DFT results

[r²SCAN] NbN [P-6m2], interstitial F, under 1 bar of F2, if no compound forms (remark: not checked against measurements): log10 of the equilibrium concentration of dissolved F in atoms per host atom at 100 °C = -11.5, log10 of the equilibrium concentration of dissolved F in atoms per host atom at 400 °C = -8.6, log10 of the equilibrium concentration of dissolved F in atoms per host atom at 800 °C = -7.3
[r²SCAN] Pd [#225], one fluorine atom captured by a single vacancy, vacancies in thermal equilibrium, HF and H2 partial pressures of 1 bar each, neglecting compound formation (remark: not checked against measurements; run without spin, though r2SCAN would give the crystal moments): log10 of the equilibrium concentration of dissolved F in atoms per host atom at 100 °C = -37.6, log10 of the equilibrium concentration of dissolved F in atoms per host atom at 400 °C = -21.8, log10 of the equilibrium concentration of dissolved F in atoms per host atom at 800 °C = -14.4
[PBEsol on rescaled r²SCAN geometries] V [#229], F at an interstitial site (F_i), HF and H2 partial pressures of 1 bar each, compound formation neglected (remark: not checked against measurements; run without spin, though r2SCAN would give the crystal moments): log10 of the equilibrium concentration of dissolved F in atoms per host atom at 100 °C = -13.8, log10 of the equilibrium concentration of dissolved F in atoms per host atom at 400 °C = -9.5, log10 of the equilibrium concentration of dissolved F in atoms per host atom at 800 °C = -7.5